First-principles data

Si(001)-(2×1):H with rebonded SB steps, reaction Si3H8(g) + H* → Si2H5* + SiH4(g) (exchange with a surface group; the molecule's Si atom gives one of its own H atoms to the leaving group, and takes the surface's) at a surface Si atom that is rebonded to a step, A = 4.73 nm² per surface cell by transition-state theory on ωB97M-V//r²SCAN+rVV10 with a CCSD(T) cluster correction (remark: not checked against measurements) → log10 of the number of barrier crossings per second per free site from the gas at 1 Torr, 400 °C -8.8, log10 of the number of barrier crossings per second per free site from the gas at 1 Torr, 600 °C -6.4, log10 of the number of barrier crossings per second per free site from the gas at 1 Torr, 800 °C -4.9, log10 of the number of barrier crossings per second per free site from the gas at 1 Torr, 1000 °C -3.8, lg(k/s⁻¹), adsorbed state → TS, at 400 °C -1.4, lg(k/s⁻¹), adsorbed state → TS, at 600 °C 1.8